Calculated properties

LDA gives KIrS₂ (R3m, rhombohedral) (+1.5% uniaxial strain along [0001]) an elastic strain energy of 1.148 meV/atom and a uniaxial tensile stress (negative in compression) of 1.287 GPa.